Relaxed structures from a DFT study of Zn on Ga's site next to interstitial H in Ga2O3 (C2/m)

They can include metastable forms and reference structures, such as a clean host or a free molecule. Learned potentials proposed many of the starting structures, and made any amorphous part.

A periodic cell (Ga67HO102Zn, charge +1, net moment 1 μB), relaxed in HSE06:
171
Lattice="-3.3507 -4.5598 -11.2842 -1.3888 -12.1593 5.641 -10.8679 6.0797 -5.6454" pbc="T T T"
Ga -13.517 1.498 -15.266
O -13.096 -4.552 -13.529
O -13.107 -1.542 -13.487
O -13.067 1.516 -13.489
Ga -10.15 -3.039 -12.961
Ga -10.189 -0.001 -12.956
O -9.166 -4.558 -12.665
O -9.182 -1.51 -12.669
Ga -13.336 -6.062 -12.356
Ga -13.364 -3.061 -12.325
Ga -13.405 -0.004 -12.34
O -11.473 -6.105 -11.669
O -11.483 -3.022 -11.664
O -11.524 -0.003 -11.655
O -5.381 -4.558 -11.635
O -13.481 -4.572 -11.018
O -13.557 -7.599 -10.928
O -7.429 -6.086 -10.913
O -7.432 -3.035 -10.914
O -13.55 -1.519 -10.929
Ga -11.657 -4.563 -10.258
Ga -11.687 -10.639 -10.242
Ga -11.664 -7.6 -10.249
Ga -5.55 -6.083 -10.226
Ga -5.545 -3.045 -10.233
Ga -11.666 -1.525 -10.248
Ga -11.7 1.519 -10.239
O -9.762 -7.603 -9.913
O -3.642 -6.091 -9.908
O -9.76 -4.562 -9.921
O -9.77 -1.53 -9.914
O -9.794 1.517 -9.914
Ga -8.783 -9.124 -9.625
Ga -8.777 -6.082 -9.625
Ga -8.774 -3.044 -9.622
Ga -8.815 0 -9.62
O -12.035 -12.163 -9.089
O -12.039 -9.115 -9.088
O -5.877 -7.615 -9.06
O -12.025 -6.078 -9.094
O -5.888 -4.561 -9.073
O -12.029 -3.047 -9.093
O -5.871 -1.514 -9.076
O -12.032 -0.009 -9.086
O -12.029 3.039 -9.078
O -8.326 -12.158 -7.85
O -8.315 0.002 -7.86
O -8.331 -9.119 -7.847
O -8.326 -6.075 -7.85
O -8.319 -3.04 -7.848
Ga -5.482 -10.624 -7.302
Ga -11.587 -9.115 -7.311
Ga -5.459 -7.58 -7.285
Ga -11.585 -6.072 -7.311
Ga -5.44 -4.556 -7.297
Ga -11.573 -3.04 -7.314
Ga -5.435 -1.521 -7.291
Ga -11.567 -0.003 -7.313
Ga -11.566 3.035 -7.305
O -10.598 -10.636 -7.026
O -10.596 -7.596 -7.025
O -4.455 -6.079 -7
O -10.585 -4.559 -7.021
O -4.448 -3.04 -7.01
O -10.578 -1.521 -7.021
O -10.578 1.515 -7.014
O -10.574 4.551 -7.012
O -4.497 -12.154 -6.891
O -4.506 -9.117 -6.807
Ga -8.673 -13.682 -6.692
Ga -8.702 -10.64 -6.711
Ga -8.696 -7.586 -6.706
Ga -8.674 -4.556 -6.69
Ga -2.543 -3.046 -6.672
Ga -8.665 -1.519 -6.699
Ga -8.661 1.519 -6.698
O -6.788 -13.67 -6.003
O -6.812 -10.644 -6.002
O -12.918 -9.12 -6.005
O -6.812 -7.6 -6.008
O -12.899 -6.086 -5.984
O -6.783 -4.561 -6.002
O -6.78 -1.519 -6.007
O -6.77 1.521 -6.017
H -4.775 -12.175 -5.435
O -8.859 -12.154 -5.277
O -8.873 -9.126 -5.285
O -8.838 -6.081 -5.28
O -2.71 -4.56 -5.275
O -8.832 -3.038 -5.284
O -2.707 -1.514 -5.272
O -8.825 0.002 -5.299
O -8.829 3.032 -5.286
Ga -7.029 -12.166 -4.585
Ga -7.036 -9.115 -4.636
Ga -13.076 -7.596 -4.59
Ga -6.95 -6.071 -4.6
Ga -6.948 -3.037 -4.597
Ga -6.94 -0.001 -4.602
Ga -6.943 3.039 -4.603
O -4.988 -12.217 -4.441
O -5.008 -9.075 -4.431
O -5.019 -15.212 -4.261
O -11.17 -7.595 -4.268
O -5.03 -6.061 -4.272
O -11.162 -4.557 -4.266
O -5.036 -3.025 -4.267
O -11.163 -1.52 -4.259
O -5.031 0.004 -4.278
O -11.17 1.518 -4.258
Ga -10.21 -9.121 -3.977
Ga -3.981 -7.525 -3.982
Ga -10.179 -6.078 -3.983
Ga -4.048 -4.536 -3.974
Ga -10.173 -3.04 -3.991
Ga -4.042 -1.51 -3.97
Ga -10.171 0 -4.02
Ga -10.168 3.03 -3.99
Ga -3.971 -13.748 -3.945
Zn -3.831 -10.622 -3.912
O -7.216 -10.63 -3.454
O -7.249 -7.614 -3.45
O -7.288 -4.559 -3.437
O -7.285 -1.517 -3.44
O -7.279 1.519 -3.446
O -3.586 -13.672 -2.185
O -9.709 -9.123 -2.216
O -3.599 -7.612 -2.212
O -9.714 -6.079 -2.209
O -3.576 -4.565 -2.203
O -9.742 -3.029 -2.208
O -3.577 -1.519 -2.199
O -3.579 1.523 -2.193
O -3.562 -10.639 -2.094
Ga -6.809 -10.637 -1.658
Ga -6.827 -7.597 -1.662
Ga -6.824 -4.56 -1.664
Ga -6.785 -1.525 -1.678
O -5.827 -12.162 -1.409
O -5.821 -9.113 -1.424
O -5.838 -6.081 -1.376
O -11.971 -4.559 -1.366
O -5.817 -3.052 -1.378
Ga -10.053 -7.602 -1.053
Ga -10.054 -4.56 -1.051
Ga -3.925 -12.149 -1.006
Ga -3.919 -9.127 -1.013
Ga -3.932 -6.079 -1.043
Ga -3.915 -3.042 -1.046
Ga -3.911 -0.001 -1.037
O -8.167 -7.603 -0.371
O -2.04 -6.084 -0.363
O -8.166 -4.562 -0.369
O -2.035 -3.044 -0.354
O -2.026 -9.102 -0.346
O -4.089 -10.633 0.411
O -4.091 -7.595 0.362
O -10.219 -6.083 0.356
O -4.085 -4.567 0.369
Ga -2.193 -7.599 1.03
Ga -2.202 -4.557 1.034
Ga -2.201 -10.643 1.057
O -6.419 -9.118 1.355
O -6.425 -6.08 1.372
Ga -5.439 -10.637 1.681
Ga -5.437 -7.6 1.658
O -2.544 -12.158 2.22
O -2.537 -9.104 2.206
O -2.518 -6.074 2.214
Ga -2.08 -12.168 3.989
Ga -2.111 -9.144 3.966

A periodic cell (Ga67HO102Zn), relaxed in HSE06:
171
Lattice="-3.3507 -4.5598 -11.2842 -1.3888 -12.1593 5.641 -10.8679 6.0797 -5.6454" pbc="T T T"
Ga -13.517 1.499 -15.259
O -13.054 -4.561 -13.535
O -13.066 -1.529 -13.491
O -13.064 1.516 -13.484
Ga -10.175 -3.039 -12.956
Ga -10.182 0.002 -12.951
O -9.178 -4.555 -12.668
O -9.19 -1.517 -12.665
Ga -13.341 -6.052 -12.352
Ga -13.402 -3.059 -12.332
Ga -13.406 -0.011 -12.329
O -11.477 -6.111 -11.666
O -11.501 -3.022 -11.658
O -11.518 0.005 -11.651
O -5.383 -4.559 -11.638
O -13.504 -4.575 -11.014
O -13.556 -7.605 -10.923
O -7.438 -6.078 -10.922
O -7.441 -3.04 -10.914
O -13.574 -1.515 -10.925
Ga -11.688 -4.561 -10.254
Ga -11.68 -10.64 -10.242
Ga -11.66 -7.602 -10.249
Ga -5.553 -6.082 -10.232
Ga -5.547 -3.044 -10.236
Ga -11.695 -1.525 -10.247
Ga -11.683 1.522 -10.241
O -9.757 -7.607 -9.917
O -3.641 -6.091 -9.909
O -9.775 -4.563 -9.924
O -9.783 -1.527 -9.915
O -9.773 1.529 -9.917
Ga -8.772 -9.125 -9.627
Ga -8.784 -6.078 -9.628
Ga -8.791 -3.044 -9.626
Ga -8.818 -0.002 -9.621
O -12.026 -12.159 -9.085
O -12.026 -9.117 -9.085
O -5.896 -7.602 -9.08
O -12.013 -6.087 -9.09
O -5.888 -4.559 -9.076
O -12.031 -3.045 -9.088
O -5.874 -1.519 -9.077
O -12.015 0.001 -9.087
O -12.02 3.042 -9.081
O -8.317 -9.121 -7.852
O -8.331 -6.073 -7.854
O -8.329 -3.04 -7.853
O -8.326 -0.004 -7.858
O -8.329 -12.161 -7.848
Ga -5.466 -10.615 -7.319
Ga -11.567 -9.117 -7.308
Ga -5.438 -7.596 -7.302
Ga -11.572 -6.079 -7.31
Ga -5.438 -4.56 -7.299
Ga -11.58 -3.042 -7.312
Ga -5.432 -1.522 -7.295
Ga -11.566 -0.002 -7.313
Ga -11.559 3.035 -7.307
O -10.58 -10.637 -7.022
O -4.451 -9.121 -7.04
O -10.576 -7.599 -7.021
O -4.449 -6.079 -7.013
O -10.586 -4.558 -7.019
O -4.446 -3.041 -7.012
O -10.583 -1.524 -7.017
O -10.572 1.515 -7.024
O -10.571 4.553 -7.008
O -4.492 -12.157 -6.899
Ga -8.679 -13.684 -6.694
Ga -8.673 -10.634 -6.698
Ga -8.665 -7.595 -6.696
Ga -8.674 -4.558 -6.693
Ga -2.538 -3.047 -6.669
Ga -8.67 -1.522 -6.698
Ga -8.659 1.517 -6.697
O -6.793 -13.683 -6.005
O -6.791 -10.663 -6.008
O -12.905 -9.119 -6.007
O -6.792 -7.58 -6.02
O -12.885 -6.096 -5.981
O -6.783 -4.551 -6.008
O -6.778 -1.52 -6.011
O -6.771 1.515 -6.014
H -4.782 -12.172 -5.43
O -8.862 -12.166 -5.28
O -8.82 -9.126 -5.284
O -8.836 -6.069 -5.286
O -2.702 -4.556 -5.275
O -8.833 -3.033 -5.284
O -2.698 -1.517 -5.273
O -8.826 -0.002 -5.298
O -8.826 3.034 -5.282
Ga -7.033 -12.161 -4.584
Ga -6.926 -9.108 -4.591
Ga -13.058 -7.598 -4.593
Ga -6.949 -6.075 -4.597
Ga -6.941 -3.039 -4.602
Ga -6.94 0 -4.604
Ga -6.94 3.04 -4.601
O -5.002 -12.227 -4.441
O -5.017 -15.211 -4.257
O -5.076 -9.065 -4.3
O -11.147 -7.603 -4.266
O -5.042 -6.061 -4.268
O -11.158 -4.558 -4.263
O -5.029 -3.034 -4.27
O -11.166 -1.518 -4.254
O -5.028 -0.002 -4.281
O -11.16 1.52 -4.291
Ga -10.157 -9.12 -3.984
Ga -4.068 -7.599 -3.987
Ga -10.168 -6.078 -3.981
Ga -4.044 -4.555 -3.978
Ga -10.172 -3.037 -3.988
Ga -4.038 -1.517 -3.977
Ga -10.171 0.003 -4.012
Ga -10.166 3.031 -3.981
Ga -3.972 -13.74 -3.943
Zn -3.931 -10.551 -3.925
O -7.275 -10.652 -3.44
O -7.323 -7.585 -3.436
O -7.295 -4.551 -3.439
O -7.277 -1.52 -3.445
O -7.277 1.518 -3.447
O -3.582 -13.675 -2.183
O -9.707 -9.122 -2.207
O -3.583 -7.598 -2.21
O -9.723 -6.073 -2.202
O -3.574 -4.561 -2.207
O -9.742 -3.027 -2.204
O -3.582 -1.517 -2.203
O -3.583 1.518 -2.194
O -3.543 -10.646 -2.098
Ga -6.809 -10.638 -1.665
Ga -6.829 -7.598 -1.672
Ga -6.822 -4.561 -1.668
Ga -6.793 -1.525 -1.678
O -5.823 -12.163 -1.41
O -5.841 -9.113 -1.368
O -5.837 -6.08 -1.377
O -11.973 -4.556 -1.362
O -5.82 -3.05 -1.382
Ga -3.924 -6.085 -1.058
Ga -3.915 -3.044 -1.05
Ga -3.916 -12.143 -1.013
Ga -3.922 -9.123 -1.045
Ga -10.049 -7.601 -1.049
Ga -10.056 -4.555 -1.045
Ga -3.921 -0.002 -1.037
O -8.166 -7.598 -0.365
O -2.036 -6.079 -0.366
O -8.163 -4.562 -0.37
O -2.035 -3.038 -0.365
O -2.026 -9.106 -0.341
O -4.084 -10.643 0.414
O -4.092 -7.601 0.36
O -10.219 -6.08 0.363
O -4.083 -4.564 0.359
Ga -2.2 -7.601 1.026
Ga -2.201 -4.558 1.04
Ga -2.2 -10.643 1.055
O -6.422 -9.121 1.377
O -6.418 -6.08 1.371
Ga -5.438 -10.641 1.678
Ga -5.431 -7.602 1.658
O -2.531 -12.163 2.219
O -2.537 -9.109 2.207
O -2.541 -6.087 2.197
Ga -2.078 -12.167 3.99
Ga -2.114 -9.141 3.968
